## La3Pt4Ge2 (No. 12)
MACE-MPA-0 (machine-learned potential) results
atomic volume: 22.9 Å³ per atom

## LiAg4Zn4 (I4/mmm)
r²SCAN results
atomic volume: 15.3 Å³ per atom

## Sr2Pd4InGa (No. 15)
PET-OMat-S (machine-learned potential) results
atomic volume: 23.6 Å³ per atom

## Po2As2Se (No. 12)
rev-vdW-DF2 results
atomic volume: 28.0 Å³ per atom

## TeSe2 (No. 12)
HSE06+D3 results
remark: doubtful: it relaxed to a cell whose proportions differ from the given one's by over 8%
atomic volume: 29.4 Å³ per atom

## CdHg3SSe3 (No. 38)
SCAN+rVV10 results
atomic volume: 27.8 Å³ per atom

## BaCu2P4 (No. 70)
r²SCAN results
atomic volume: 21.0 Å³ per atom

## InBiO4 (No. 65)
r²SCAN results
atomic volume: 13.4 Å³ per atom

## FeSbSe (P21/c)
HSE06 results
atomic volume: 17.6 Å³ per atom

## Ca6La3AlGa2N3 (C2/m)
HSE06 results
atomic volume: 24.3 Å³ per atom

## Co2PdNi2 (No. 166)
PET-OMat-S (machine-learned potential) results
atomic volume: 11.9 Å³ per atom

## Sb6Te3Se (Pm)
PBEsol results
atomic volume: 29.6 Å³ per atom

## WInO4 (No. 88)
r²SCAN results
atomic volume: 12.2 Å³ per atom

## CsK2Cl3 (No. 71)
HSE06 results
atomic volume: 36.0 Å³ per atom

## cobalt phosphoselenide (CoPSe) (No. 14)
PBEsol results
atomic volume: 14.4 Å³ per atom

## Fe10Si (C2/m)
MACE-MPA-0 (machine-learned potential) results
atomic volume: 11.7 Å³ per atom